DFT results

CoW(PO4)2 (space group P2_1/m) by r2SCAN+U (remark: without LO-TO splitting) -> maximum zone-center phonon frequency (no LO-TO splitting) 1259 cm-1
Fr3Rb2IO6 (space group C2/m) by DFT-r2SCAN (remark: has imaginary modes; without LO-TO splitting) -> maximum zone-center phonon frequency (no LO-TO splitting) 630 cm-1
InNb2O6 (space group C2/m) by DFT-r2SCAN (remark: has imaginary modes; without LO-TO splitting) -> maximum zone-center phonon frequency (no LO-TO splitting) 705 cm-1
SrCr(AsO4)2 (space group C2/m) by r2SCAN+U (remark: has imaginary modes; without LO-TO splitting) -> maximum zone-center phonon frequency (no LO-TO splitting) 919 cm-1
SrTiGeO5 (space group P2_1/c) by DFT-r2SCAN (remark: without LO-TO splitting) -> maximum zone-center phonon frequency (no LO-TO splitting) 880 cm-1
CaAgSb (space group Pnma) by DFT-r2SCAN (remark: without LO-TO splitting) -> maximum zone-center phonon frequency (no LO-TO splitting) 211 cm-1
Ca3As2 (space group P-3m1) by r2SCAN+rVV10 (remark: without LO-TO splitting) -> maximum zone-center phonon frequency (no LO-TO splitting) 231 cm-1
aurivilliusite (Hg2OI) by r2SCAN+rVV10 (remark: without LO-TO splitting) -> maximum zone-center phonon frequency (no LO-TO splitting) 514 cm-1
Mg2NbN3 (space group C2/c) by DFT-r2SCAN (remark: without LO-TO splitting) -> maximum zone-center phonon frequency (no LO-TO splitting) 795 cm-1
Zn3CrN4 (space group Pmn21) by DFT-r2SCAN (remark: without LO-TO splitting) -> maximum zone-center phonon frequency (no LO-TO splitting) 840 cm-1
Sr2V3O9 (space group P2_1/c) by r2SCAN+U (remark: without LO-TO splitting) -> maximum zone-center phonon frequency (no LO-TO splitting) 977 cm-1
KLi2(OH)3 (space group P2_1/m) by r2SCAN+rVV10 (remark: without LO-TO splitting) -> maximum zone-center phonon frequency (no LO-TO splitting) 3736 cm-1
IrPTe (space group P21/c) by DFT-r2SCAN (remark: without LO-TO splitting) -> maximum zone-center phonon frequency (no LO-TO splitting) 425 cm-1
GeSbS (space group Pnna) by r2SCAN+rVV10 (remark: without LO-TO splitting) -> maximum zone-center phonon frequency (no LO-TO splitting) 399 cm-1
CaPdTeO6 (space group P-31c) by DFT-r2SCAN (remark: without LO-TO splitting) -> maximum zone-center phonon frequency (no LO-TO splitting) 689 cm-1
SrVF5 (space group C2/c) by r2SCAN+U (remark: without LO-TO splitting) -> maximum zone-center phonon frequency (no LO-TO splitting) 580 cm-1